First-principles data

r2SCAN+rVV10 run on monoclinic ZrZnK2Se3S (space group Pm, no. 6) finished: magnetic moment = 0.00 μB per atom
r²SCAN run on monoclinic HfZnN2 (space group Pm, no. 6) finished: magnetic moment = 0.00 μB per atom
r²SCAN run on tetragonal Pt20Co4SiP3 (space group P4/mmm, no. 123) finished: magnetic moment = 0.00 μB per atom
PBEsol run on monoclinic K5As4 (space group P2_1/c, no. 14) finished: magnetic moment = 0.00 μB per atom
r²SCAN run on orthorhombic Ce3Ge2Si (space group Cmcm, no. 63) finished: magnetic moment = 0.00 μB per atom
r2SCANh run on α-PbO2-type GeO2 (space group Pbcn) finished: magnetic moment = 0.00 μB per atom
r²SCAN run on cubic In28Ni12Li (space group Pm-3m, no. 221) finished: magnetic moment = 0.00 μB per atom
r²SCAN run on rhombohedral ZrCeC2 (space group R-3m, no. 166) finished: magnetic moment = 0.00 μB per atom
r²SCAN run on tetragonal NiCo3Si8 (space group I4/mmm, no. 139) finished: magnetic moment = 0.00 μB per atom
r²SCAN run on rhombohedral Ga3O19N7 (space group R3, no. 146) finished: magnetic moment = 0.00 μB per atom
r2SCAN+rVV10 run on GeS2 (space group I213) finished: magnetic moment = 0.00 μB per atom
r²SCAN run on triclinic Si39BC39As (space group P1, no. 1) finished: magnetic moment = 0.00 μB per atom